First-principles data

When Pt2Cr2TiTa3 (I4mm) is calculated with LDA, the density of states within about 0.2 eV of the Fermi level is 0.779 states/eV per atom.

When InCuCo (I4mm) is calculated with optB88-vdW, the density of states within about 0.2 eV of the Fermi level is 0.707 states/eV per atom and the mean Fermi velocity is 2.933 10⁵ m/s.

We ran PBEsol on MgSn3S4 (Pm-3m) and found that its density of states within about 0.2 eV of the Fermi level is 0.084 states/eV per atom, its shear modulus (Hill average) is 32.71 GPa, its Young's modulus (Hill average) is 83.70 GPa, its elastic constant C11 is 152.2 GPa, its elastic constant C12 is 18.69 GPa and its elastic constant C44 is 19.40 GPa.

We ran PBEsol on Ga2AuRh4Fe (P4/mmm) (ε_biax = +3% in the (001) plane) and found that its density of states within about 0.2 eV of the Fermi level is 0.634 states/eV per atom, its spin polarisation near the Fermi level is -23.80 %, its largest spin moment on one atom is 3.143 μB, its magnetocrystalline anisotropy (positive for an easy axis) is -0.018 meV/atom, its magnetocrystalline anisotropy per volume (positive for an easy axis) is -0.203 MJ/m³ and its orbital moment of the most magnetic element is 0.060 μB.

We ran r2SCAN on Mn2Zr7 (C2/m) and found that its density of states within about 0.2 eV of the Fermi level is 0.785 states/eV per atom.

We ran LDA on MoCl3 (Pm-3m) and found that its density of states within about 0.2 eV of the Fermi level is 1.034 states/eV per atom and its mean Fermi velocity is 4.339 10⁵ m/s.

We ran r2SCAN+SOC on Mo2Zr3C2N3 (R3m) (at p = 5 GPa) and found that its density of states within about 0.2 eV of the Fermi level is 0.410 states/eV per atom.

We ran LDA+SOC on PdTa (P4/nmm) and found that its density of states within about 0.2 eV of the Fermi level is 0.602 states/eV per atom and its mean Fermi velocity is 4.190 10⁵ m/s.

We ran MS0 on NiFe3 (Cmmm) and found that its density of states within about 0.2 eV of the Fermi level is 0.720 states/eV per atom, its mean Fermi velocity is 4.095 10⁵ m/s, its spin polarisation near the Fermi level is -37.88 %, its largest spin moment on one atom is 2.675 μB and its energy relative to the R-3m structure is 17.30 meV/atom.

When SnW2Hf (P2_1/m) is calculated with TM, the density of states within about 0.2 eV of the Fermi level is 0.518 states/eV per atom.

We ran PBEsol+U on tetragonal rutile VO2 (sheared by +2.25% between the [110] and [001] axes) and found that its density of states within about 0.2 eV of the Fermi level is 0.535 states/eV per atom, its spin polarisation near the Fermi level is 100 % and its largest spin moment on one atom is 1.185 μB.

We ran optB88-vdW on Co2Ni2Cu3 (Imm2) and found that its density of states within about 0.2 eV of the Fermi level is 1.075 states/eV per atom, its spin polarisation near the Fermi level is -67.73 % and its largest spin moment on one atom is 1.541 μB.